DFT results

Compound, Symmetry, Case, Method, Remark, Surface energy [J/m²]
wolframite-type magnesium tungsten oxide(001) surface, -, 9.9 Å film, DFT (LDA), doubtful: it includes the strain energy of another functional's geometry, 1.41
Al2CuNiLa(100) surface, "P4/nmm, #129", 10.6 Å film, optB86b-vdW, doubtful: it includes the strain energy of another functional's geometry, 1.46
B4P2AsSb(11-20) surface, "R3m, #160", 8.4 Å film, DFT-r2SCAN, -, 1.36
Ca4S3(10-11) surface, "R-3m, #166", 10.2 Å film, DFT-r2SCAN, -, 1.08
Mg2Au3Bi, P4/mmm, "(101) surface, 9.5 Å film", DFT-r2SCAN, -, 0.91
FeCo2, P-3m1, "(11-20) surface, 7.9 Å film", DFT-PBEsol, -, 2.62
Li2SrGeS4, I-42m, "(100) surface, 16.3 Å film", SOGGA, doubtful: it includes the strain energy of another functional's geometry, 0.49
NaCsPH(11-20) surface, "P3m1, #156", 15.2 Å film, DFT-PBEsol, -, 0.35
Al2CuAu6(001) surface, "Fmmm, #69", 18.6 Å film, DFT-PBEsol, -, 1.17
In4CuNi(101) surface, "P4/mmm, #123", 10.7 Å film, DFT (LDA), doubtful: it includes the strain energy of another functional's geometry, 1.01
ZnCa(110) surface, "Pm-3m, #221", 20.4 Å film, SevenNet-0 (machine-learned potential), -, 0.49
Al3CuNiCo(110) surface, "P4mm, #99", 4.1 Å film, DFT-PBEsol, -, 1.87
Co4WTa(10-10) surface, "P-3m1, #164", 12.1 Å film, DFT-PBEsol, -, 3.19
Ga2PSb(010) surface, "C2/m, #12", 7.3 Å film, DFT-HSE06, doubtful: it includes the strain energy of another functional's geometry, 0.52
VIr2, I41/amd, "(101) surface, 3.7 Å film", DFT (LDA), doubtful: it includes the strain energy of another functional's geometry, 3.68
TmFe2Si2, I4/mmm, "(100) surface, 3.9 Å film", DFT-r2SCAN, doubtful, 1.75
Rh4MgSe8(001) surface, "F-43m, #216", 15.6 Å film, DFT-r2SCAN, -, 0.39
MoIr5Al4, P4/mmm, "(101) surface, 11.4 Å film", DFT-r2SCAN, -, 2.90
NiZnAs, P4/nmm, "(001) surface, 11.0 Å film", SevenNet-l3i5 (machine-learned potential), -, 0.45
Mo2Ti3(0001) surface, "R-3m, #166", 13.7 Å film, DFT-HSE06, doubtful: it includes the strain energy of another functional's geometry, 2.58
Na3Fr2Br5(010) surface, "C2/m, #12", 7.0 Å film, rMS-RPBEl, doubtful: it includes the strain energy of another functional's geometry, 0.14
WMgCa2N4(110) surface, "Pmn21, #31", 9.5 Å film, DFT-HSE06, -, 0.78
Ta2Nb2CN, P3m1, "(11-20) surface, 7.8 Å film", DFT-PBEsol, -, 3.31
YbZnSn, P63mc, "(10-10) surface, 11.9 Å film", PET-OMat-S (machine-learned potential), -, 0.83
InNb8(100) surface, "I4/mmm, #139", 9.8 Å film, DFT-r2SCAN, -, 2.60
InAu2Sb, P4/mmm, "(110) surface, 8.4 Å film", r2SCAN+SOC, doubtful: it includes the strain energy of another functional's geometry, 0.44
Al8RhIr2(001) surface, "Immm, #71", 11.4 Å film, DFT (LDA), doubtful: it includes the strain energy of another functional's geometry, 2.03
AuPd2Ca3(010) surface, "Cmmm, #65", 7.4 Å film, DFT-r2SCAN, -, 0.83
ZnLaPS(11-20) surface, "R-3m, #166", 10.8 Å film, HISS, doubtful: it includes the strain energy of another functional's geometry, 0.54
Heusler InMnNi2(110) surface, -, 8.4 Å film, AM05, doubtful: it includes the strain energy of another functional's geometry, 1.81
CaZn2GaSi, I-4m2, "(100) surface, 6.0 Å film", HSEsol, doubtful: it includes the strain energy of another functional's geometry, 0.99
Ag5Cu, P4/mmm, "(110) surface, 6.0 Å film", DFT-HSE06, doubtful: it includes the strain energy of another functional's geometry, 0.90